DFT results

InAuSb2 [P3m1, trigonal], (11-20) surface plane, 4.3 Å film; DFT (r2SCAN); work function 4.96 eV
PdAuIn2 [P4/mmm], (110) surface, 4.7 Å film; HSE12 (remark: doubtful: the k-mesh, or the interpolation on it, may be too coarse); work function 4.48 eV
BaMg2AuAg [I4mm, tetragonal], (100) surface plane, 6.7 Å film; DFT-PBEsol; work function 3.30 eV
rhombohedral europium oxyfluoride, (0001) surface plane, 6.4 Å film; DFT-PBEsol; work function 5.42 eV